First-principles data

SevenNet-l3i5 (machine-learned potential) gives a Va(S)× center (next to 2 Ti and 1 V) in V2TiMoS8 (No. 25) (24-atom host supercell, chemical potentials taken from the elemental phases) (remark: doubtful: it includes the strain energy of another functional's geometry) a defect formation energy of 1.42 eV. HSE06 predicts that a Vac(N)× center (site 5 of 5) in Nb6WC2N5 (No. 1) (28-atom host supercell, chemical potentials taken from the elemental phases) (remark: doubtful: it includes the strain energy of another functional's geometry) has a defect formation energy of 4.01 eV. HSE06 gives a neutral B interstitial in Pt2Cu3 (C2/m) (30-atom cell, Pt-rich) (remark: doubtful: it includes the strain energy of another functional's geometry) a defect formation energy of 0.78 eV. SevenNet-0 (machine-learned potential) predicts that a Ti(i)× center in TiNb2WC2 (No. 6) (24-atom host supercell, chemical potentials taken from the elemental phases) has a defect formation energy of 3.64 eV. r2SCAN+SOC predicts that an Ag(i)× center in Ag5Cu (No. 123) (Cu-rich case, periodic cell with 24 atoms) (remark: doubtful: it includes the strain energy of another functional's geometry) has a defect formation energy of 1.93 eV. PET-OMat-S (machine-learned potential) gives a C(i)× center in Ti2CSi MAX phase (32-atom host supercell, chemical potentials taken from the elemental phases) a defect formation energy of 0.88 eV. HSE06 gives a Vac(Ni)× center in BaIrNiAs2 (No. 119) (25-atom host supercell, chemical potentials taken from the elemental phases) (remark: doubtful: it includes the strain energy of another functional's geometry) a defect formation energy of 0.60 eV. r2SCAN+D3(BJ) predicts that a Vac(Zr)× center in ZrBr2I2 (No. 2) (30-atom host supercell, chemical potentials taken from the elemental phases) has a defect formation energy of 7.99 eV. r2SCAN+D3(BJ)-ATM predicts that a neutral Zn-on-Mg antisite (4-fold site) in Mg3ZnSn2O8 (Imm2) (28-atom cell, from the pure elements) has a defect formation energy of 2.65 eV. r2SCAN gives a Vac(O)× center (site 5 of 5) in gamma-PbGe4O9 (28-atom host supercell, chemical potentials taken from the elemental phases) a defect formation energy of 3.52 eV. r2SCAN+SOC predicts that a neutral Cu vacancy (4-fold site) in La2Cu3Ga4Al (P-4m2) (30-atom cell, from the pure elements) has a defect formation energy of 1.16 eV. SOGGA11 predicts that a Se(S)× center (site 5 of 5) in HfSn3S5Se3 (No. 6) (36-atom host supercell, chemical potentials taken from the elemental phases) (remark: doubtful: it includes the strain energy of another functional's geometry) has a defect formation energy of 0.26 eV. LDA predicts that a Va(N)× center in TiVN (No. 156) (27-atom host supercell, chemical potentials taken from the elemental phases) (remark: doubtful: it includes the strain energy of another functional's geometry) has a defect formation energy of 5.05 eV. PBEsol gives a Ni(Fe)× center (next to 4 Ni, 4 Pd and 4 Pt) in Fe2Pt2PdNi3 (No. 99) (32-atom host supercell, chemical potentials taken from the elemental phases) a defect formation energy of 0.24 eV. r2SCAN gives a neutral O vacancy (6-fold site) in Sr2Fe3O3S2 (Pbam) (40-atom cell, from the pure elements) (remark: doubtful: it includes the strain energy of another functional's geometry) a defect formation energy of 4.30 eV. r2SCAN gives a Mo(Se)× center (site 4 of 6) in NbMo3Se6Te2 (No. 156) (36-atom host supercell, chemical potentials taken from the elemental phases) (remark: doubtful: it includes the strain energy of another functional's geometry) a defect formation energy of 3.66 eV. PBEsol gives a neutral Ge vacancy in AgAlGeS4 (I-4) (35-atom cell, from the pure elements) a defect formation energy of 2.95 eV. LDA predicts that a Vac(Hf)× center (5-fold site) in Hf2BN (No. 63) (32-atom host supercell, chemical potentials taken from the elemental phases) (remark: doubtful: it includes the strain energy of another functional's geometry) has a defect formation energy of 3.45 eV. PET-MAD-S 1.6 (machine-learned potential) gives a Zn(Ta)× center in Ta2MoZn (No. 123) (32-atom host supercell, chemical potentials taken from the elemental phases) a defect formation energy of 0.69 eV. SevenNet-0 (machine-learned potential) gives a Vac(Li)× center (site 2 of 2) in LiO (No. 187) (O-rich case, periodic cell with 48 atoms) a defect formation energy of -0.19 eV. HSE06 predicts that an Au(In)× center in HfAu6In (No. 12) (32-atom host supercell, chemical potentials taken from the elemental phases) (remark: doubtful: it includes the strain energy of another functional's geometry) has a defect formation energy of 0.67 eV. AM05 gives an O(i)× center in SrMnAsO6 (No. 149) (27-atom host supercell, chemical potentials taken from the elemental phases) (remark: doubtful: it includes the strain energy of another functional's geometry) a defect formation energy of 1.53 eV. r2SCAN gives a Vac(Ba)× center (14-fold site) in Ba6PdN (No. 12) (32-atom host supercell, chemical potentials taken from the elemental phases) a defect formation energy of 1.00 eV. PET-MAD-S 1.6 (machine-learned potential) predicts that a neutral Zn vacancy in BaNi3Zn2 (P6/mmm) (36-atom cell, from the pure elements) has a defect formation energy of 1.54 eV. r2SCAN+rVV10 gives a Si(Zn)× center (4-fold site) in MgZn3Si2O8 (No. 44) (28-atom host supercell, chemical potentials taken from the elemental phases) a defect formation energy of 2.93 eV. r2SCAN+D3(BJ) gives a H(i)× center in Ga5AlP3As3 (No. 156) (36-atom host supercell, chemical potentials taken from the elemental phases) (remark: doubtful: it includes the strain energy of another functional's geometry) a defect formation energy of 2.20 eV. r2SCAN+D3(BJ)+SOC gives a Vac(La)× center (next to 1 Pt, 3 S and 2 Se) in La4PtSeS2 (No. 10) (32-atom host supercell, chemical potentials taken from the elemental phases) (remark: doubtful: it includes the strain energy of another functional's geometry) a defect formation energy of 3.21 eV. PET-MAD-S 1.6 (machine-learned potential) gives a Vac(Ir)× center in La8Ir3PdAu4 (No. 166) (32-atom host supercell, chemical potentials taken from the elemental phases) a defect formation energy of 1.48 eV. PET-OMat-S (machine-learned potential) gives a Sn(Sb)× center in a sheet of SnBiSbTe4 (28-atom host supercell, chemical potentials taken from the elemental phases) a defect formation energy of -0.33 eV. MS-PBEl predicts that a Ga(i)× center in Ag3Ga2Al6 (No. 166) (44-atom host supercell, chemical potentials taken from the elemental phases) (remark: doubtful: it includes the strain energy of another functional's geometry) has a defect formation energy of 2.22 eV. r2SCAN gives an Al(Ti)× center (site 2 of 3) in Ti3TaCoAl5 (No. 99) (40-atom host supercell, chemical potentials taken from the elemental phases) a defect formation energy of 0.40 eV. r2SCAN+rVV10 gives an In(Al)× center (site 2 of 2) in Sc4InAl2N7 (No. 8) (42-atom host supercell, chemical potentials taken from the elemental phases) a defect formation energy of 2.98 eV.